Simulation summary

Compound & System & Functional & Remark & Result \\
\hline
Rh self-diffusion along the coincidence interface of Rh(111) with Ti-terminated TiN(111) & 16:13 lattice match, 13.9° rotation, strains of -0.4% and -0.4% in TiN & PBEsol & the same calculation in r2SCAN missed its lab check; an idealized interface & activation energy including any defect formation (along [-101]) 3.46 eV; activation energy including any defect formation (along [1-21]) 3.46 eV; activation energy in the easiest direction minus the bulk's -0.62 eV \\
a-SiO2 terminated by OH at an areal density of 4.1 nm⁻² & band of the skeletal bend at CH bonded to two C (the 2nd highest in wavenumber of 3 such; one mode per cell) at the reacting site after the step O-H* + SiPh(OMe)3 → O-SiPh(OMe)2* + MeOH, cell area 1.5 nm² & r2SCAN+rVV10 & not checked against measurements; one small patch, and a learned potential made the glass; the product may have lower forms & infrared intensity (per cell, field normal to the surface) 0.1 km/mol \\
corundum (aluminum(III) oxide) & point defect Ir_Al, spin state with total moment 2 μB for defect charge +2 and 1 μB for defect charge +1 & HISS & this method missed its lab check & transition level above valence band (+2/+1) 1.47 eV; transition level below conduction band (+2/+1) 7.98 eV \\
single adatom of Mo on Ta(110) with one quarter of its top-layer sites taken by Co & - & transition-state theory on r2SCAN+rVV10 with PBEsol's prefactor & not checked against measurements; the adatom is metastable, as it's lower once it enters or rearranges the surface; the slab's magnetism may be an artefact; the added element's arrangement is assumed & rate per path of hopping in the easiest direction (25 °C) 6.5e-16 s⁻¹; rate per path of hopping in the easiest direction (100 °C) 2.5e-10 s⁻¹; rate per path of hopping in the easiest direction (250 °C) 0.00060 s⁻¹; rate per path of hopping in the easiest direction (400 °C) 2.1 s⁻¹ \\
InGaZnO4 in the amorphous phase & O atom (bonded to 1 In and 3 Ga at 1.85 to 2.17 Å), sample 5, generated by quenching, no defect introduced & LAK on r2SCAN geometries & such values missed their lab check; a learned potential made the glass; the sign means little, as η is near 1 & quadrupole coupling C_Q of ¹⁷O 2.83 MHz \\
cyclo-CCCH(O)CHCH adsorption structure on Ru(10-15) & - & rev-vdW-DF2 & - & shortest bond from adsorbate O to surface Ru 2.02 Å; shortest bond from adsorbate C to surface Ru 2.01 Å; O-C bond length within the adsorbate 1.44 Å; longest C-H bond length within the adsorbate 1.11 Å; longest C-C bond length within the adsorbate 1.54 Å \\
bare (110) face of tungsten & bis(tert-butylimido)bis(dimethylamido)molybdenum adsorbed on a full inhibitor layer of pyridine (bound by pyridine → C5H4N* + ½ H2; 4.7 per nm²), less one molecule per cell,, 1.48 nm² surface unit cell, gas-phase pressure of 10 Pa & transition-state theory on rev-vdW-DF2//r2SCAN+rVV10 & not checked against measurements; with estimated vibrations & log10 of the equilibrium fractional coverage by the intact molecule, ignoring reactions (250 °C) -6.8 \\
gas-phase abstraction Ru(chd)(CO)3 + NH2 → Ru(cyclo[CH2CHCHCHCHCH])(CO)3 + NH3 & chd: 1,3-cyclohexadiene & ωB97X-D3(BJ) & - & activation entropy at 298 K and 1 bar (from separated reactants, doublet path) -132.2 J/(mol K); zero-point contribution to the activation enthalpy (from separated reactants, doublet path) -3.6 kJ/mol \\